Simulation summary

rhombohedral Rh3Te8 (R-3, rhombohedral), r2SCAN structure / HSE06 + Boltzmann transport with a constant mean free path (remark: not checked against measurements; without dispersion, so weakly bound layers or chains may lie too far apart) / transverse orbital magnetoresistance Δρ/ρ (averaged over three axes, with field times mean free path at 100 T nm) 0.60 % / transverse orbital magnetoresistance Δρ/ρ (averaged over three axes, with field times mean free path at 1000 T nm) 23 % / longitudinal orbital magnetoresistance Δρ/ρ (averaged over three axes, with field times mean free path at 100 T nm) 0.42 % / longitudinal orbital magnetoresistance Δρ/ρ (averaged over three axes, with field times mean free path at 1000 T nm) 11 %